Crystal & Space group & System & Functional & Remark & Result \\
\hline
c-In$_2$O$_3$ & - & Zr substitutional on In paired with the In vacancy, charge -2, on the In site with 6 O at 2.18 Å and the In site with 6 O at 2.13 to 2.23 Å & r2SCAN & such values missed their lab check, which had only other elements & In 3d core-electron binding energy shift ΔCEBE referenced to defect-free bulk (initial-state model, mean of 2 atoms at a distance of 2.9 Å from the defect centre) -0.79 eV; In 3d core-electron binding energy shift ΔCEBE referenced to defect-free bulk (initial-state model, mean of 2 atoms at a distance of 4.4 Å from the defect centre) -0.98 eV; initial-state chemical shift of the indium 3d binding energy for one atom 4.9 Å from the centre of the defect, referenced to the perfect lattice -1.00 eV \\
InGaZnO$_4$ & P2/m, no. 10 & Mg substitutional on Zn paired with a Sn substitutional on In, Ga and Zn ordered in rows, charge +1, on the In site with 6 O at 2.17 to 2.23 Å & r2SCAN & such values missed their lab check, which had only other elements & initial-state chemical shift of the indium 3d binding energy for one atom 2.9 Å from the centre of the defect, referenced to the perfect lattice 0.43 eV; initial-state chemical shift of the indium 3d binding energy for one atom 3.0 Å from the centre of the defect, referenced to the perfect lattice 0.43 eV; initial-state chemical shift of the gallium 2p binding energy for one atom 4.1 Å from the centre of the defect, referenced to the perfect lattice 0.28 eV; initial-state chemical shift of the gallium 2p binding energy for one atom 4.7 Å from the centre of the defect, referenced to the perfect lattice 0.26 eV; initial-state chemical shift of the zinc 2p binding energy for one atom 4.8 Å from the centre of the defect, referenced to the perfect lattice 0.27 eV \\